Computed values

## hexagonal HfRh6Si4 (P-6m2)
r2SCAN meta-GGA results
remark: metallic, and in good metals electrons carry most of the heat
bulk modulus divided by modulus of rigidity: 2.50
longitudinal elastic wave velocity (vl): 6.10 km/s
transverse wave speed cT: 3.12 km/s
average sound velocity: 3.49 km/s
T_Debye: 432 K
minimal lattice thermal conductivity (k_min): 1.2 W/(m K)

## monoclinic MnInSn2S5 (P2_1)
r2SCAN+rVV10 results
bulk modulus divided by modulus of rigidity: 2.69
longitudinal elastic wave velocity (vl): 2.99 km/s
transverse wave speed cT: 1.49 km/s
average sound velocity: 1.67 km/s
T_Debye: 173 K
minimal lattice thermal conductivity (k_min): 0.40 W/(m K)

## hexagonal Ba2(NO3)(OH)3 (P-62m)
r2SCAN meta-GGA results
bulk modulus divided by modulus of rigidity: 3.12
longitudinal elastic wave velocity (vl): 4.16 km/s
transverse wave speed cT: 1.97 km/s
average sound velocity: 2.22 km/s
T_Debye: 279 K
minimal lattice thermal conductivity (k_min): 0.81 W/(m K)

## EuGa (C2/m)
r2SCAN meta-GGA results
remark: metallic, and in good metals electrons carry most of the heat
bulk modulus divided by modulus of rigidity: 1.85
longitudinal elastic wave velocity (vl): 3.01 km/s
transverse wave speed cT: 1.69 km/s
average sound velocity: 1.88 km/s
T_Debye: 189 K
minimal lattice thermal conductivity (k_min): 0.41 W/(m K)

## tetragonal YAu2Zn4 (P4_2/mnm)
r2SCAN meta-GGA results
remark: metallic, and in good metals electrons carry most of the heat
bulk modulus divided by modulus of rigidity: 6.17
longitudinal elastic wave velocity (vl): 3.52 km/s
transverse wave speed cT: 1.29 km/s
average sound velocity: 1.46 km/s
T_Debye: 167 K
minimal lattice thermal conductivity (k_min): 0.50 W/(m K)

## orthorhombic BaCoGa2 (Cmcm)
r2SCAN meta-GGA results
remark: metallic, and in good metals electrons carry most of the heat
bulk modulus divided by modulus of rigidity: 1.82
longitudinal elastic wave velocity (vl): 3.68 km/s
transverse wave speed cT: 2.07 km/s
average sound velocity: 2.30 km/s
T_Debye: 242 K
minimal lattice thermal conductivity (k_min): 0.54 W/(m K)

## tetragonal Ca5Pt2Sn (I4/mcm)
r2SCAN meta-GGA results
remark: metallic, and in good metals electrons carry most of the heat
bulk modulus divided by modulus of rigidity: 2.09
longitudinal elastic wave velocity (vl): 3.64 km/s
transverse wave speed cT: 1.97 km/s
average sound velocity: 2.20 km/s
T_Debye: 216 K
minimal lattice thermal conductivity (k_min): 0.46 W/(m K)

## Cu12Al3Ge (P4/mmm)
r2SCAN meta-GGA results
remark: metallic, and in good metals electrons carry most of the heat
bulk modulus divided by modulus of rigidity: 2.83
longitudinal elastic wave velocity (vl): 5.31 km/s
transverse wave speed cT: 2.61 km/s
average sound velocity: 2.93 km/s
T_Debye: 379 K
minimal lattice thermal conductivity (k_min): 1.1 W/(m K)

## NiPt2Zn4 (R-3m)
r2SCAN meta-GGA results
remark: metallic, and in good metals electrons carry most of the heat
bulk modulus divided by modulus of rigidity: 6.06
longitudinal elastic wave velocity (vl): 3.97 km/s
transverse wave speed cT: 1.46 km/s
average sound velocity: 1.66 km/s
T_Debye: 202 K
minimal lattice thermal conductivity (k_min): 0.64 W/(m K)

## tetragonal YMg2GeN (P4/mmm)
r2SCAN meta-GGA results
remark: metallic, and in good metals electrons carry most of the heat
bulk modulus divided by modulus of rigidity: 1.21
longitudinal elastic wave velocity (vl): 6.81 km/s
transverse wave speed cT: 4.27 km/s
average sound velocity: 4.70 km/s
T_Debye: 543 K
minimal lattice thermal conductivity (k_min): 1.3 W/(m K)

## triclinic La4Co3FeO12 (P-1)
r2SCAN+U results
bulk modulus divided by modulus of rigidity: 2.26
longitudinal elastic wave velocity (vl): 6.35 km/s
transverse wave speed cT: 3.35 km/s
average sound velocity: 3.75 km/s
T_Debye: 494 K
minimal lattice thermal conductivity (k_min): 1.4 W/(m K)

## tetragonal Sc2TaRu5B2 (P4/mbm)
r2SCAN meta-GGA results
remark: metallic, and in good metals electrons carry most of the heat
bulk modulus divided by modulus of rigidity: 2.08
longitudinal elastic wave velocity (vl): 6.33 km/s
transverse wave speed cT: 3.43 km/s
average sound velocity: 3.83 km/s
T_Debye: 477 K
minimal lattice thermal conductivity (k_min): 1.3 W/(m K)

## Ca2NiSn2 (C2/m)
r2SCAN meta-GGA results
remark: metallic, and in good metals electrons carry most of the heat
bulk modulus divided by modulus of rigidity: 1.79
longitudinal elastic wave velocity (vl): 4.39 km/s
transverse wave speed cT: 2.48 km/s
average sound velocity: 2.76 km/s
T_Debye: 283 K
minimal lattice thermal conductivity (k_min): 0.62 W/(m K)

## Mg3In4Sn4 (C2/m)
r2SCAN meta-GGA results
remark: metallic, and in good metals electrons carry most of the heat
bulk modulus divided by modulus of rigidity: 2.78
longitudinal elastic wave velocity (vl): 3.35 km/s
transverse wave speed cT: 1.65 km/s
average sound velocity: 1.86 km/s
T_Debye: 188 K
minimal lattice thermal conductivity (k_min): 0.43 W/(m K)

## monoclinic BiTiS2 (P2/c)
r2SCAN meta-GGA results
remark: metallic, and in good metals electrons carry most of the heat
bulk modulus divided by modulus of rigidity: 3.17
longitudinal elastic wave velocity (vl): 4.12 km/s
transverse wave speed cT: 1.94 km/s
average sound velocity: 2.18 km/s
T_Debye: 232 K
minimal lattice thermal conductivity (k_min): 0.57 W/(m K)

## SrCaZnSb2 (Cmc21)
r2SCAN+rVV10 results
bulk modulus divided by modulus of rigidity: 1.52
longitudinal elastic wave velocity (vl): 3.99 km/s
transverse wave speed cT: 2.37 km/s
average sound velocity: 2.62 km/s
T_Debye: 253 K
minimal lattice thermal conductivity (k_min): 0.51 W/(m K)

## trigonal SrCaRu2O8 (P-3m1)
r2SCAN meta-GGA results
bulk modulus divided by modulus of rigidity: 4.84
longitudinal elastic wave velocity (vl): 4.43 km/s
transverse wave speed cT: 1.78 km/s
average sound velocity: 2.02 km/s
T_Debye: 231 K
minimal lattice thermal conductivity (k_min): 0.66 W/(m K)

## TmNiP (P63/mmc)
r2SCAN meta-GGA results
remark: metallic, and in good metals electrons carry most of the heat
bulk modulus divided by modulus of rigidity: 1.96
longitudinal elastic wave velocity (vl): 5.14 km/s
transverse wave speed cT: 2.83 km/s
average sound velocity: 3.15 km/s
T_Debye: 372 K
minimal lattice thermal conductivity (k_min): 0.94 W/(m K)

## CuGa5 (I4/mcm)
r2SCAN meta-GGA results
remark: metallic, and in good metals electrons carry most of the heat
bulk modulus divided by modulus of rigidity: 2.86
longitudinal elastic wave velocity (vl): 4.01 km/s
transverse wave speed cT: 1.96 km/s
average sound velocity: 2.20 km/s
T_Debye: 257 K
minimal lattice thermal conductivity (k_min): 0.68 W/(m K)

## tetragonal Zr9S2 (I4_1/amd)
r2SCAN meta-GGA results
remark: metallic, and in good metals electrons carry most of the heat
bulk modulus divided by modulus of rigidity: 2.06
longitudinal elastic wave velocity (vl): 5.38 km/s
transverse wave speed cT: 2.92 km/s
average sound velocity: 3.26 km/s
T_Debye: 351 K
minimal lattice thermal conductivity (k_min): 0.82 W/(m K)

## Co2(PO4)Cl (C2/c)
r2SCAN+U results
bulk modulus divided by modulus of rigidity: 2.56
longitudinal elastic wave velocity (vl): 6.28 km/s
transverse wave speed cT: 3.18 km/s
average sound velocity: 3.57 km/s
T_Debye: 450 K
minimal lattice thermal conductivity (k_min): 1.3 W/(m K)

## tetragonal Ni12Al3Si (P4/mmm)
r2SCAN meta-GGA results
remark: metallic, and in good metals electrons carry most of the heat
bulk modulus divided by modulus of rigidity: 2.02
longitudinal elastic wave velocity (vl): 6.70 km/s
transverse wave speed cT: 3.66 km/s
average sound velocity: 4.08 km/s
T_Debye: 549 K
minimal lattice thermal conductivity (k_min): 1.6 W/(m K)

## orthorhombic CrAsO4 (Imma)
r2SCAN+U results
bulk modulus divided by modulus of rigidity: 1.62
longitudinal elastic wave velocity (vl): 6.75 km/s
transverse wave speed cT: 3.93 km/s
average sound velocity: 4.36 km/s
T_Debye: 555 K
minimal lattice thermal conductivity (k_min): 1.5 W/(m K)

## orthorhombic Sr2NiCuAl4 (Amm2)
r2SCAN meta-GGA results
remark: metallic, and in good metals electrons carry most of the heat
bulk modulus divided by modulus of rigidity: 1.40
longitudinal elastic wave velocity (vl): 5.27 km/s
transverse wave speed cT: 3.18 km/s
average sound velocity: 3.52 km/s
T_Debye: 378 K
minimal lattice thermal conductivity (k_min): 0.84 W/(m K)

## hexagonal LaPd4In6 (P-6m2)
r2SCAN meta-GGA results
remark: metallic, and in good metals electrons carry most of the heat
bulk modulus divided by modulus of rigidity: 3.18
longitudinal elastic wave velocity (vl): 3.95 km/s
transverse wave speed cT: 1.86 km/s
average sound velocity: 2.09 km/s
T_Debye: 226 K
minimal lattice thermal conductivity (k_min): 0.56 W/(m K)

## tetragonal KLi2PSe4 (I-42m)
r2SCAN+rVV10 results
bulk modulus divided by modulus of rigidity: 1.81
longitudinal elastic wave velocity (vl): 3.80 km/s
transverse wave speed cT: 2.14 km/s
average sound velocity: 2.38 km/s
T_Debye: 245 K
minimal lattice thermal conductivity (k_min): 0.54 W/(m K)

## monoclinic Y2IrGe2 (C2/m)
r2SCAN meta-GGA results
remark: metallic, and in good metals electrons carry most of the heat
bulk modulus divided by modulus of rigidity: 1.81
longitudinal elastic wave velocity (vl): 4.71 km/s
transverse wave speed cT: 2.66 km/s
average sound velocity: 2.96 km/s
T_Debye: 321 K
minimal lattice thermal conductivity (k_min): 0.74 W/(m K)

## cubic Mg3Pt2Ga (Fd-3m)
r2SCAN meta-GGA results
remark: metallic, and in good metals electrons carry most of the heat
bulk modulus divided by modulus of rigidity: 2.16
longitudinal elastic wave velocity (vl): 4.49 km/s
transverse wave speed cT: 2.40 km/s
average sound velocity: 2.68 km/s
T_Debye: 309 K
minimal lattice thermal conductivity (k_min): 0.77 W/(m K)

## trigonal BaSrAl4O8 (P-31m)
r2SCAN meta-GGA results
bulk modulus divided by modulus of rigidity: 1.97
longitudinal elastic wave velocity (vl): 6.60 km/s
transverse wave speed cT: 3.63 km/s
average sound velocity: 4.05 km/s
T_Debye: 505 K
minimal lattice thermal conductivity (k_min): 1.4 W/(m K)

## orthorhombic Sc6IrCu5 (Cmmm)
r2SCAN meta-GGA results
remark: metallic, and in good metals electrons carry most of the heat
bulk modulus divided by modulus of rigidity: 2.38
longitudinal elastic wave velocity (vl): 5.08 km/s
transverse wave speed cT: 2.64 km/s
average sound velocity: 2.95 km/s
T_Debye: 343 K
minimal lattice thermal conductivity (k_min): 0.88 W/(m K)

## cubic TaFeRuAl (F-43m)
r2SCAN meta-GGA results
bulk modulus divided by modulus of rigidity: 1.66
longitudinal elastic wave velocity (vl): 6.33 km/s
transverse wave speed cT: 3.66 km/s
average sound velocity: 4.06 km/s
T_Debye: 506 K
minimal lattice thermal conductivity (k_min): 1.3 W/(m K)

## rhombohedral Ba2AgAs (R-3m)
r2SCAN+rVV10 results
bulk modulus divided by modulus of rigidity: 1.84
longitudinal elastic wave velocity (vl): 2.88 km/s
transverse wave speed cT: 1.62 km/s
average sound velocity: 1.80 km/s
T_Debye: 158 K
minimal lattice thermal conductivity (k_min): 0.30 W/(m K)